{"formula": "gas-phase ligand-exchange reaction RuF₅ + SiH₃N(CH₃)₂ → Ru(N(CH₃)₂)F₄ + SiH₃F", "xc": "transition-state theory with Eckart tunneling on r2SCAN-D4//ωB97X-D3(BJ)", "remark": "not checked against measurements; in ωB97M-V at 300 °C it's limited by collisions, so only an upper bound; needs a change of spin, so may be far slower; overstated, as the saddle lies below the reactants", "log10 of the rate constant in cm³ molecule⁻¹ s⁻¹ (100 °C, quartet path, high-pressure limit)": -9.5, "log10 of the rate constant in cm³ molecule⁻¹ s⁻¹ (200 °C, quartet path, high-pressure limit)": -9.5, "log10 of the rate constant in cm³ molecule⁻¹ s⁻¹ (300 °C, quartet path, high-pressure limit)": -9.4, "log10 of the rate constant in cm³ molecule⁻¹ s⁻¹ (400 °C, quartet path, high-pressure limit)": -9.4}
{"formula": "Si on N's site with added H near the interface of Si3N4 on the polar faces of GaN", "case": "d = 3.9 Å into GaN, interface 1: Ga-polar GaN(0001)/Si₃N₄", "xc": "HSE06 hybrid DFT", "remark": "one site in one model; shallow levels aren't counted; includes a wider rearrangement of the stack; its depth differs with its charge", "stable charge with the Fermi level at the VBM of GaN [e]": 4, "stable charge with the Fermi level at the CBM of GaN [e]": 0.00}
{"formula": "an O vacancy near the interface of SiO2 on relaxed Si0.25Ge0.75(001)", "case": "0.1 Å into the Si0.25Ge0.75 from interface 1, total charge 0, reaction: Si-Si + H2 → Si-H + H-Si", "xc": "HISS", "remark": "one path at one site in one model; may include a change elsewhere in the stack; the reactants have a lower arrangement; not checked against measurements", "energy of the initial state relative to the neutral site alone and H2 in the gas [eV]": 0.16}
{"formula": "Co substituting for Al at the coincidence interface of Al-terminated θ-CuAl2(001) with two sheets of graphene", "case": "substituting on the most compressed Al site, one solute atom per 1.08 nm², matched at 3:20 surface cells, rotated by 15°, graphene strained by 3.5% and -0.4%", "xc": "r2SCAN+rVV10", "remark": "not checked against measurements; an idealized interface, with no sites tried inside the graphene", "segregation energy from a substitutional site in bulk CuAl2 (negative if bound) [eV]": -0.15}
{"formula": "hydroxylated monoclinic HfO₂ (1̄11) facet with 2.3 terminal OH and 2.3 μ-OH groups per nm²", "case": "C atom (bonded to 3 H and C; one of 8 alike) of intact adsorbed Hf(OiPr)4, adsorbed at a surface density of 0.57 × 10¹⁴ per cm²", "xc": "HSE06 ΔSCF on r2SCAN+rVV10 geometries", "remark": "its lab check passed, but had no case like this", "core-level C 1s binding energy (from the vacuum level of the adsorbate-free surface, calibrated to one measured line) [eV]": 289.53}
{"formula": "rock-salt MgO", "case": "point defect Oᵢ, defect charge -2, local symmetry Td", "xc": "HSE06 at r2SCAN's lattice", "mean distance from O to 4 Mg neighbours (for the defect's O) [Å]": 1.832}
{"formula": "C2H4 adsorbed on bare GaAs(110)", "case": "coverage 0.74 per nm², intact", "xc": "r2SCAN+rVV10", "deformation energy of the surface [eV]": 0.13, "deformation energy of the adsorbate [eV]": 0.02, "interaction energy of the deformed adsorbate and surface [eV]": -0.67, "nonlocal dispersion term of the adsorption energy [eV]": -0.19, "zero-point energy change on adsorption [eV]": 0.06, "highest harmonic wavenumber of the adsorbate [cm-1]": 3214}
{"formula": "reaction Ru(C2H5)Cp(CO)2* → Ru(cyclo[CCHCHCHCH])(C2H5)(CO)2* + H* on Ru(10-15) precovered with 11.8 H per nm²", "case": "1.69 nm² surface supercell", "xc": "harmonic transition-state theory on rev-vdW-DF2", "remark": "this method missed its lab check on clean surfaces' barriers; only an estimate, as no saddle converged; may be too fast, as any rise to the separated fragments isn't counted", "log10 of the forward rate constant in s⁻¹ (200 °C)": 7.2, "log10 of the forward rate constant in s⁻¹ (300 °C)": 8.1, "log10 of the forward rate constant in s⁻¹ (400 °C)": 8.7, "log10 of the reaction probability per collision from the gas (300 °C, if the layer doesn't block it)": 0.0}
{"formula": "tetragonal rutile SnO₂", "case": "point defect Ca(Sn), charge +1, spin 3/2, about Cs symmetry, nucleus: Sn with 6 O at 1.97 to 2.14 Å, 2.14 Å from the atom with the most spin", "xc": "HSE06 hybrid DFT", "remark": "the ground state is unsure; the isotropic part lacks core polarization", "principal ¹¹⁹Sn hyperfine value (smallest in size) [MHz]": 34.1, "principal ¹¹⁹Sn hyperfine value (middle in size) [MHz]": 36.6, "principal ¹¹⁹Sn hyperfine value (largest in size) [MHz]": 40.9}
{"formula": "Ga-Zn-O in the amorphous phase (Ga:Zn at. ratio 2:1)", "case": "O atom (bonded to 3 Zn; 3.62 Å from the defect) at interstitial H (charge +1; as a hydroxyl; nearest metals Zn at 2.4 Å, Ga at 2.4 Å, Ga at 2.5 Å, Zn at 2.6 Å and Ga at 2.7 Å)", "xc": "r2SCAN meta-GGA", "remark": "such values missed their lab check; a learned potential made the glass", "quadrupole coupling C_Q of ¹⁷O [MHz]": 5.05, "field-gradient asymmetry η": 0.48}
{"formula": "2H-WSe2 (P63/mmc) with S on 2.08% of the Se sites (6.7×10²⁰ cm⁻³)", "case": "bulk layered crystal, periodic array of neutral dopants, at the undoped r2SCAN+rVV10 lattice", "xc": "r2SCAN+rVV10", "remark": "not checked against measurements", "mean linear lattice strain if the cell were freed [%]": -0.077, "lattice strain along c if the cell were freed [%]": -0.055, "lattice strain perpendicular to c if the cell were freed [%]": -0.089, "linear lattice strain per dopant density [Å³]": -1.15, "calculated change in the band gap from the dopants' lattice strain alone [eV]": -0.002}
{"formula": "wurtzite GaN", "sg": "P6₃mc", "case": "In(Ga)–Fᵢ center, charge -1, Cs symmetry, local vibrational mode: the 3rd highest of 7 found about its light atoms, mostly of atoms other than the defect's F", "xc": "r2SCAN meta-GGA", "remark": "further local modes may be missing", "isotope shift of the harmonic wavenumber (¹⁵N in place of ¹⁴N at an N 2.32 Å from the defect's F) [cm-1]": -20.3}
{"formula": "In-Zn-O in the amorphous phase (In:Zn at. ratio 1:2)", "case": "O atom (bonded to 2 In and 1 Zn at 1.97 to 2.12 Å), undefected host, quenched structure no. 7", "xc": "HSE06 on r2SCAN geometries", "remark": "such values missed their lab check; a learned potential made the glass", "quadrupole coupling C_Q of ¹⁷O [MHz]": 4.91}
{"formula": "SiO₂-on-silicon system with (110) substrate orientation", "case": "Si atom (bonded to 2 O at 1.61 to 1.62 Å, 1 S at 2.11 Å and 1 Si at 2.33 Å; bonded to the added S; 1.3 Å into the amorphous SiO2 from the interface) at a Si dangling bond (backed by two O and one Si) with added SH (charge 0; 2.1 Å into the amorphous SiO2 from the interface) in a stack", "xc": "r2SCAN ΔSCF on HSE06 geometries", "remark": "atoms' shifts narrowly missed their lab check; one small model of the interface; the frozen core made Si's shifts 12% too large in test molecules; includes this model's interface dipole", "core-level Si 2p binding-energy shift (relative to the mean line inside the Si without the defect) [eV]": 2.31}
{"formula": "α-quartz SiO₂", "case": "Hf(Si)–P(Si) center, charge 0, spin 1/2, about C1 symmetry, nucleus: O with 1 P at 1.60 Å and 1 Si at 1.64 Å, 1.6 Å from the atom with the most spin", "xc": "PBEsol on HSE06 geometries", "remark": "this charge is never the stable one", "isotropic ¹⁷O hyperfine coupling a [MHz]": -48.1, "axial ¹⁷O hyperfine coupling b (A∥ = a + 2b) [MHz]": -5.62, "quadrupole coupling eQVzz/h of ¹⁷O [MHz]": -7.07, "net spin on the atom (in its Voronoi cell) [electrons]": 0.039}
{"formula": "Al₃O₃N (amorphous)", "case": "one Kr atom, TS geometry at one supercell's bottleneck, centred 1.16 Å from the nearest atom of the empty host, with a closest Kr–Al contact of 2.45 Å", "xc": "r2SCAN+rVV10", "remark": "a learned potential made the glass; bonds of the glass change; the gas only turns or shifts at the saddle; a lower path may be missing", "Bader charge of Kr [e]": -0.07, "largest displacement of an atom of the glass [Å]": 1.59, "strain energy of the glass [eV]": 4.45, "strain energy that stays once the gas is removed [eV]": 1.05}
{"formula": "zinc-blende SiGe", "sg": "F-43m", "case": "interstitial Cu, an ordered alloy, net spin 0 μB at charge +1 and 1 μB at charge 0", "xc": "HISS", "remark": "such values missed their lab check", "vertical emission energy if radiative (electron capture at charge +1) [eV]": 0.16, "vertical photoionization energy (electron release from charge 0) [eV]": 0.19, "vertical emission energy if radiative (hole capture at charge 0) [eV]": 1.16, "vertical photoionization energy (hole release from charge +1) [eV]": 1.19}
{"formula": "a 6-atom Fe cluster on a free monolayer of MoS2, with one top S in 16 missing", "case": "lowest flat-lying form", "xc": "r2SCAN+rVV10", "remark": "the flat form isn't level", "shortest Fe-Fe distance within the cluster [Å]": 2.25, "shortest distance to a surface S atom [Å]": 2.23, "net Bader charge on the cluster [e]": 2.00, "net Hirshfeld spin moment on the cluster [μB]": 18.0, "adhesion energy against the free cluster frozen in this shape (positive if bound) [eV]": 7.31}
{"formula": "IrSi", "sg": "Pnma", "case": "Hf migration by the vacancy mechanism, on Ir's site, paired with a vacancy of Ir, axes b < a < c", "xc": "optB86b-vdW on r2SCAN geometries", "remark": "not checked against measurements", "solute-vacancy binding energy (positive if they attract) [eV]": 0.36}
{"formula": "AlN", "sg": "P63mc", "case": "(11-22) surface, wurtzite structure, 18.4 Å slab, relaxed in the 1×1 cell, a corrugated cut whose sides interlock by 0.31 Å, with Al outermost on one side and N on the other, on the side cut with Al outermost, for the Al atom 0.26 Å below the outermost atom", "xc": "r2SCAN meta-GGA", "remark": "may depend on the slab's thickness", "outward displacement from the bulk site [Å]": -0.58, "lateral displacement from the bulk site [Å]": 0.84, "Bader charge [e]": 2.29, "shortest Al-N distance [Å]": 1.775, "atomic magnetic moment [μB]": 0.00}
{"formula": "NbB₂", "sg": "P6/mmm", "case": "point defect Bi(B)", "xc": "PBEsol on r2SCAN geometries", "remark": "not checked against measurements", "solution energy (against bulk Bi and bulk B) [eV]": 12.05}
{"formula": "bare α-Al₂O₃(0001) treated so that O is replaced by 2 F (5.1 per nm²)", "case": "recoil ejection of AlF from the surface, Al at z_top − 1.70 Å (z_top = highest atom), AlF kicked as one unit along the outward normal with its shared ligands, bonded to the surface via 2 Al-O, 2 Al-F and 1 F-Al, A = 1.37 nm², T = 0 K, 16.07 eV recoil, single trajectory, fragment = kicked atoms + ligands that went with them − any that came off", "xc": "r2SCAN molecular dynamics", "force pulling the departing fragment back (at 76.22 fs) [eV/Å]": 1.19, "force pulling the departing fragment back (at 92.31 fs) [eV/Å]": 2.30, "force pulling the departing fragment back (at 114.27 fs) [eV/Å]": 2.53, "force pulling the departing fragment back (at 153.56 fs) [eV/Å]": 1.30}
{"formula": "wurtzite-type Al₀.₈₆Sc₀.₁₄N(0001) capacitor with N-terminated NbN(111) electrodes at zero bias", "case": "monodomain film with 8 cation planes, chemically ordered with the minority cation in zigzag chains, lattice mismatch taken up by straining the rocksalt NbN", "xc": "LDA on r2SCAN+rVV10 geometries", "remark": "not checked against measurements; an electrode reconstructed; an interface reacted", "out-of-plane electric field in the film (negative if it opposes the polarization) [MV/cm]": -3.2}
{"formula": "Ga-Zn-O in the amorphous phase (Ga:Zn at. ratio 5:1)", "case": "Ga atom (bonded to 4 O; to 5 O without the defect; 3.33 Å from the defect) at interstitial H (charge +1; as a hydroxyl; nearest metals Ga at 2.4 Å, Ga at 2.5 Å, Ga at 2.5 Å, Zn at 3.0 Å and Ga at 3.1 Å)", "xc": "LAK on r2SCAN geometries", "remark": "such values missed their lab check; a learned potential made the glass", "quadrupole coupling C_Q of ⁷¹Ga [MHz]": 8.6}
{"formula": "a shorted capacitor of polar (Pca21) HfO2 (001) between Ti-ended TiN(111) electrodes", "case": "8 cation planes thick, rock-salt TiN strained to fit the film, abrupt single-domain model, polarization counted from cubic fluorite, with 1 O added for each outermost cation at its top interface, polarized toward the top interface", "xc": "LDA on r2SCAN+rVV10 geometries", "remark": "not checked against measurements; includes any change in the interface's reconstruction", "energy change from the stoichiometric interface (relative to O2 at 0 K, uncorrected) [eV per O added]": -5.69}
{"formula": "bare Ti(0001)", "case": "ordered monolayer of the carboxylic acid C7H6O2 (R-COOH → RCOO* + ½ H2, R = phenyl), 3.85 molecules per nm², 2 per cell", "xc": "rev-vdW-DF2", "remark": "not checked against measurements; r2SCAN+rVV10's magnetism here may be an artefact; a carboxylate has bent over, and binds through its carbon too; without spin, though the layer may be magnetic", "reaction energy per molecule (from the uncoated surface and the gas, negative if favourable) [eV]": -5.12, "reaction energy per area (from the uncoated surface and the gas, negative if favourable) [eV/nm²]": -19.7}
{"formula": "monoclinic-phase HfO₂(001) capacitor with Ti₃AlC(001) electrodes", "case": "Y on Hf's site (2.9 Å into the monoclinic HfO2(001) from the electrode's outer plane; nearest its centre are Y at 0.0 Å, O at 2.2 Å and O at 2.2 Å) in a stack", "xc": "PBEsol on r2SCAN geometries", "remark": "atoms' shifts narrowly missed their lab check; one small model of the interface; the stack's own moments are left out", "initial-state O 1s binding-energy shift caused by the defect (one atom 3.8 Å from the defect's centre) [eV]": 0.01, "initial-state Ti 2p binding-energy shift caused by the defect (one atom 3.8 Å from the defect's centre) [eV]": 0.07}
{"formula": "tetragonal SnO", "case": "V(O)–Hᵢ center, charge +1, Cs but nearly D2d symmetry, local vibrational mode: the highest of 3", "xc": "PBEsol at r2SCAN's lattice", "remark": "the H fills the vacancy", "harmonic wavenumber (72-site cell, one k-point) [cm-1]": 833}
{"formula": "adsorbate-free Mo(110)", "case": "F atom (bonded to 3 Mo of the surface; one of 4 alike) of reacted SF4 (split into S (on Mo) and 4 × F (on Mo)), adsorbed at a surface density of 0.89 × 10¹⁴ per cm²", "xc": "r2SCAN+rVV10", "remark": "other products may be lower", "shortest bond length F-Mo (to the surface) [Å]": 2.11, "longest bond length F-Mo (to the surface) [Å]": 2.33, "height above the adsorbate-free surface's top heavy atom [Å]": 1.5}
{"formula": "gaseous CuF2", "case": "name: copper difluoride", "xc": "binary-encounter-Bethe (BEB) theory on G0W0 levels//ωB97X-D3(BJ)", "remark": "not checked against measurements", "total electron-impact ionization cross section at 15 eV [Å²]": 0.118, "total electron-impact ionization cross section at 20 eV [Å²]": 1.04, "total electron-impact ionization cross section at 30 eV [Å²]": 2.64, "total electron-impact ionization cross section at 50 eV [Å²]": 4.37, "total electron-impact ionization cross section at 70 eV [Å²]": 5.15, "total electron-impact ionization cross section at 100 eV [Å²]": 5.59}
{"formula": "w-Al₀.₆₇Sc₀.₃₃N(0001) capacitor (Mo(110) electrodes, shorted, V = 0)", "case": "8 cation planes thick, ordered alloy with zigzag chains of the rarer cation, bcc Mo strained to fit the film, abrupt single-domain model, with W in place of the metal of the electrode's first plane at its top interface, polarized toward the top interface, at the interface that the polarization points away from", "xc": "r2SCAN+rVV10", "remark": "not checked against measurements", "areal density of contacts from the film's N to the electrode's Mo [per nm²]": 19.3, "shortest length of contacts from the film's N to the electrode's Mo [Å]": 2.07, "mean length of contacts from the film's N to the electrode's Mo [Å]": 2.33, "areal density of contacts from the film's Al to the electrode's Mo [per nm²]": 13.3, "shortest length of contacts from the film's Al to the electrode's Mo [Å]": 2.66, "mean length of contacts from the film's Al to the electrode's Mo [Å]": 2.92}
{"formula": "product complex for the gas-phase ligand-exchange reaction SiH₂(OCH₃)₂ + AlH₃ → SiH₃OCH₃ + AlH₂(CH₃O)", "case": "S = 0", "xc": "PW6B95-D3(BJ)//ωB97X-D3(BJ)", "remark": "not checked against measurements", "enthalpy at 298 K relative to the separated reactants [kJ/mol]": -132.1}